{"formula": "wollastonite-type calcium metagermanate", "xc": "r²SCAN", "electronic dielectric permittivity ε_el (r2SCAN meta-GGA)": 2.95}
{"formula": "Ta4NiGa", "sg": "I422", "case": "spin-orbit: if heavy", "xc": "Ziman's formula (on r²SCAN's electron-phonon coupling, with PBEsol's spin-orbit correction)", "d ln ρ_e-ph/dT at T = 300 K (r2SCAN, SOC-corrected where applicable) [% per K]": 0.355}
{"formula": "MgPd6Tl", "sg": "I4mm", "xc": "r²SCAN", "V/N [Å3/atom]": 15.9}
{"formula": "(001) Li4Ba3As4 surface", "sg": "Immm", "xc": "r²SCAN+rVV10", "E_surf [J m⁻²]": 0.75}
{"formula": "(110) CaBeSe2 surface", "sg": "I-42d", "xc": "r²SCAN", "ionization potential (IP) [eV]": 4.61}
{"formula": "NbW4", "sg": "R-3m", "case": "spin-orbit: if heavy", "xc": "Eliashberg theory (on r²SCAN's linear response, with PBEsol's spin-orbit correction)", "isotropic Eliashberg T_c (r2SCAN, SOC-corrected where applicable) [K]": 0.0, "superconducting transition temperature from anisotropic Eliashberg theory in r2SCAN, including any correction for spin-orbit coupling [K]": 0.0, "electron-phonon coupling constant λ": 0.19, "r2SCAN logarithmically averaged phonon energy ħω_log, with the spin-orbit coupling correction if any [meV]": 19.5, "r2SCAN electronic specific heat coefficient γ, including any spin-orbit correction [mJ/(mol K²)]": 5.00, "product λ⟨ω²⟩ of EPC constant and mean square phonon frequency in r2SCAN, with any SOC correction [meV²]": 89}
{"formula": "chalcopyrite magnesium silicon arsenide", "sg": "I-42d", "xc": "AMSET without the carriers' screening of phonons (r²SCAN's bands fitted to HSE06's, with spin-orbit coupling)", "relative contribution of polar optical phonons to electron scattering in the pure crystal at 600 K [%]": 94, "thermoelectric power factor (PF) anisotropy ratio, best/worst axis, with electron doping optimised for the best axis (AMSET, T = 600 K)": 1.6, "n-type PF_max at 600 K (AMSET, best axis) [μW/(cm K²)]": 31.2, "AMSET n-type conductivity at 600 K for n = 10¹⁹ cm⁻³ [S/cm]": 123, "AMSET-calculated mobility at 600 K for an electron concentration of 10¹⁹ cm⁻³ [cm²/Vs]": 77}
{"formula": "Ba2ZnGe2OS6", "sg": "P-421m", "xc": "AMSET (on r²SCAN's bands)", "electron mobility in the photodiode [cm²/Vs]": 67.7, "mobility μ_p of holes in the photodiode material [cm²/Vs]": 2.3}
{"formula": "Mg3Mn5O4(BO3)4", "sg": "P1", "xc": "r²SCAN", "shear modulus of elasticity [GPa]": 66, "elastic modulus [GPa]": 169}
{"formula": "Hf4N3", "sg": "R-3m", "xc": "GGA-PBEsol", "bulk modulus [GPa]": 237}
{"formula": "MgAl2SiN4", "sg": "Pmn21", "case": "carriers: holes", "xc": "PBEsol, with HSE06's band energies", "hole mobility along the highest-mobility axis (full matrix elements) [cm²/Vs]": 32, "p-type weighted mobility μ_p(m_d*/m_0)^(3/2) [cm²/Vs]": 120, "hole momentum relaxation time [fs]": 22, "magnitude of the Seebeck coefficient at a hole concentration of 10¹⁸ cm⁻³ in that model [μV K⁻¹]": 590, "acoustic-phonon contribution to the hole resistivity, to the nearest 5% [%]": 25, "HSE06 valence-band density-of-states mass [m₀]": 3.12}
{"formula": "Lu3Sb5O12", "sg": "I-43m", "xc": "Boltzmann equation in r²SCAN", "fraction of the phonon thermal conductivity carried by interband tunneling at 300 K (r2SCAN BTE) [%]": 40.86, "lattice thermal conductivity anisotropy ratio κ_max/κ_min at 300 K (BTE, r2SCAN)": 1.00, "minimum principal component of κ_ph(300 K) from the BTE at the r²SCAN level [W m⁻¹ K⁻¹]": 1.25, "average relative linewidth ⟨Γ/ω⟩ at 300 K from the r2SCAN phonon Boltzmann equation [%]": 5.50, "direction-averaged lattice contribution to the thermal conductivity at 300 K from Boltzmann transport theory at the r2SCAN level [W m⁻¹ K⁻¹]": 1.25, "average lattice thermal conductivity at 300 K for a grain size of 20 nm (r2SCAN) [W m⁻¹ K⁻¹]": 0.877}
{"formula": "ZrPd2Cu", "sg": "I4/mmm", "xc": "isotropic Eliashberg theory in r²SCAN", "isotropic Eliashberg T_c (r2SCAN, SOC-corrected where applicable) [K]": 0.0}
{"formula": "Ba3Pd6Tl5", "sg": "Immm", "xc": "r²SCAN", "net magnetization [μ_B/atom]": 0.00}
{"formula": "NaLiMgCl4", "sg": "Imma", "xc": "HSE", "net magnetization [μ_B/atom]": 0.00}
{"formula": "Ag2In2TeS3", "sg": "C2", "xc": "phonons at Γ and the response to a field (r²SCAN)", "static relative permittivity supplied to AMSET": 10.6, "effective polar optical phonon energy [meV]": 29}
{"formula": "(10-10) ordered Cd0.2Zn0.8O surface", "sg": "P3m1", "xc": "r²SCAN", "E_surf [J m⁻²]": 0.97}
{"formula": "Li8GeO6", "sg": "P63cm", "xc": "r²SCAN", "lattice thermal conductivity along the a axis at 300 K from the Boltzmann transport equation with r2SCAN [W m⁻¹ K⁻¹]": 7.64, "b-axis lattice thermal conductivity at 300 K from the Boltzmann transport equation with r2SCAN [W m⁻¹ K⁻¹]": 7.64, "lattice thermal conductivity along the c axis at 300 K (BTE, r2SCAN) [W m⁻¹ K⁻¹]": 7.24, "phonon MFP at 50% of cumulative κ_L at 300 K from the Boltzmann transport equation with r2SCAN [nm]": 36.6, "isotopically pure average lattice thermal conductivity at 300 K (r2SCAN, BTE) [W m⁻¹ K⁻¹]": 7.69, "4ph scattering rate Γ_4ph normalised by the total rate for heat-carrying modes at 300 K (BTE with r2SCAN force constants) [%]": 4.3}
{"formula": "CuCd2GaTe4", "sg": "I-4", "case": "temperature: 300", "xc": "r²SCAN", "lattice thermal conductivity along the most conductive direction at 300 K (BTE, r2SCAN) [W m⁻¹ K⁻¹]": 5.06, "isotopically pure average lattice thermal conductivity at 300 K (r2SCAN, BTE) [W m⁻¹ K⁻¹]": 4.88, "4ph scattering rate Γ_4ph normalised by the total rate for heat-carrying modes at 300 K (BTE with r2SCAN force constants) [%]": 18.5, "phonon MFP at 50% of cumulative κ_L at 300 K from the Boltzmann transport equation with r2SCAN [nm]": 147.5, "lattice thermal conductivity along the a axis at 300 K from the Boltzmann transport equation with r2SCAN [W m⁻¹ K⁻¹]": 5.06, "b-axis lattice thermal conductivity at 300 K from the Boltzmann transport equation with r2SCAN [W m⁻¹ K⁻¹]": 5.06}
{"formula": "TbAgSn", "sg": "P63mc", "xc": "r²SCAN", "bulk modulus [GPa]": 79}
{"formula": "(103) Sc3IrSi3 surface", "sg": "Pnma", "xc": "r²SCAN", "work function φ [eV]": 3.73}
{"formula": "Sr2CaAlO4F", "sg": "Fmmm", "xc": "r²SCAN", "formation energy [eV atom⁻¹]": -3.38}
{"formula": "CaSn2O3", "sg": "Pnma", "xc": "r²SCAN+rVV10", "lattice thermal conductivity along the most conductive direction at 300 K (BTE, r2SCAN) [W m⁻¹ K⁻¹]": 10.18}
{"formula": "CdAlAsS", "sg": "R3m", "xc": "HSE", "V/N [Å3/atom]": 23.9}
{"formula": "SrLaNiRuO6", "sg": "Pc", "xc": "r²SCAN", "formation energy [eV atom⁻¹]": -2.32}
{"formula": "Ti2GeN", "sg": "P63/mmc", "xc": "r²SCAN", "mass per unit volume [g/cm^3]": 5.94, "E_compound − E_competing phases [meV/atom]": 23, "E_coh per atom [eV atom⁻¹]": 5.80, "D(E_F) [per eV per atom]": 0.50}
{"formula": "LuVO3", "sg": "Pnma", "xc": "r²SCAN+U with independent particles and r²SCAN+U's gap, where absorption reaches 1 per μm", "photon energy at which the absorption coefficient reaches 1 μm⁻¹ [eV]": 1.11}
{"formula": "SnB2O3F2", "sg": "P31m", "case": "(11-23) surface", "xc": "r²SCAN+rVV10", "E_surf [J m⁻²]": 0.77}
{"formula": "SrSiO3", "sg": "P-1", "xc": "a photodiode's simulation (drift-diffusion, with HSE06's gap and AMSET on r²SCAN's bands)", "photodiode f_3dB [GHz]": 0.17, "efficiency-bandwidth product [GHz]": 0.02, "photocurrent density at saturation [A/cm²]": 36.4, "photodiode quantum efficiency (QE) at 193 nm [%]": 11}
{"formula": "α-sodium monouranate", "xc": "an optimally tuned hybrid (PBE-based, with a spin-orbit correction)", "computed E_g,dir − E_g,fund (OT hybrid functional) [eV]": 0.02}
{"formula": "D024 TiNi3", "xc": "r²SCAN", "net magnetization [μ_B/atom]": 0.00}
{"formula": "Sr6ScGa(BO3)6", "sg": "R-3", "case": "temperature: 300", "xc": "Boltzmann equation in the hybrid HSE06", "mean phonon thermal conductivity at 300 K from Boltzmann transport with the HSE06 hybrid functional [W m⁻¹ K⁻¹]": 2.13, "lowest directional lattice thermal conductivity at 300 K from the Boltzmann transport equation with HSE06 [W m⁻¹ K⁻¹]": 1.92, "ratio of largest to smallest principal lattice thermal conductivity at 300 K from the phonon Boltzmann equation at the HSE06 level": 1.32, "average phonon broadening relative to mode frequency at 300 K from the BTE with the HSE06 hybrid functional [%]": 2.53, "off-diagonal share of the lattice thermal conductivity at 300 K in an HSE06 BTE calculation [%]": 20.41}